AlB₃N₄ [Imm2, no. 44]
functional: LDA
calculated band gap: 2.8 eV

GaB₂As₃ [P3m1, no. 156], on the lattice of AlB2As3
functional: HSE06
calculated band gap: 0.8 eV

GaScYN₃ [Imm2, no. 44]
functional: PET-OMat-S (machine-learned potential)
lowest optical phonon at the zone centre (negative if imaginary): -171.3 cm⁻¹

LiKH₂Te₂ [Pm, no. 6], +0.8% uniaxial strain along [001]
functional: PBE
longest distance from Li to its first shell of neighbours: 2.458 Å
mean transverse strain: -0.181 %